Computed values

transition-state theory on rev-vdW-DF2//r2SCAN+rVV10 predicts that the reaction O-[C3H9Si]* + MoO2Cl2 → O-MoOCl2(O[C3H9Si])* at a full inhibitor layer of hexamethyldisilazane (bound by SiMe3(NHSiMe3) + H* → SiC3H9* + SiC3H11N; 2.8 per nm²) on amorphous SiO2 with 4.1 OH per nm² (1.45 nm² cell, gas at 10 Pa) (remark: not checked against measurements; one patch of a glass that a learned potential made; the product can fall back, so it assumes a further step that takes 1 s; the slab has a lower form; with estimated vibrations) has a log10 of the net rate per site in s⁻¹, ignoring competing reactions (250 °C) of -12.8, a log10 of the net rate per site in s⁻¹, ignoring competing reactions (400 °C) of -12.5 and a log10 of the net rate per site in s⁻¹, ignoring competing reactions (550 °C) of -12.8.